Simulation summary

* atomic I adsorbed on bare Cu(111), coverage 1.14 per nm²: vdW-DF2 (remark: the same calculation in r2SCAN+rVV10 missed its lab check; the program warned about an electronic state) adsorption energy E_ads (negative = exothermic) -2.29 eV, E(adsorbate/surface) − E(surface) − ½E(I2) -1.34 eV
* gas-phase reaction Al(N(CH3)2)2(Me-amd) → Al(CH3NC(CH2)NCH3)(N(CH3)2) + HN(CH3)2, Me-amd: N,N'-dimethylacetamidinate: r²SCAN-D4//PBE0-D3(BJ) (remark: the same calculation in ωB97M-V missed its lab check on main-group barriers; the saddle lies below the separated products) ΔH‡ at 298 K for one step 157.2 kJ mol⁻¹